With r2SCAN+rVV10 shifted to the HSE06 gap, we obtain for Hg2GeTe4 in I-4 a refractive index in the long-wavelength limit of 3.52, an optical dielectric constant of 12.4, a refractive index at 589 nm of 4.24, a birefringence in the long-wavelength limit of 0.048, a birefringence Δn at 589 nm of 0.250 and an E_onset (direct absorption, α = 1/μm) of 0.88 eV.
With r2SCAN+rVV10 shifted to the HSE06 gap, we obtain for Rb2Hg2PdBr8 in #12 a refractive index in the long-wavelength limit of 2.00, an optical dielectric constant of 3.98, a refractive index at 589 nm of 2.08, a birefringence in the long-wavelength limit of 0.289, a birefringence Δn at 589 nm of 0.338 and an Abbe value of 14.